Calculated properties

- Ni4AlGe3 (space group Im-3m): RPA@r2SCAN NiAl–NiGe mixing energy (Pm-3m endmembers as reference) -4.701 meV/atom
- Mo2Ru3 (space group I4/mmm), on the lattice of V2Ru3: r2SCAN+SOC DOS within ~0.2 eV of E<sub>F</sub> 1.076 states/eV per atom